Computed values

Nb3Ir (Pm-3n) | r²SCAN+SOC | energy of formation -0.50 eV per atom
Zr2SiGeO8 (I-4m2), +2% biaxial strain in the (110) plane | HSE06 | theoretical band gap 6.23 eV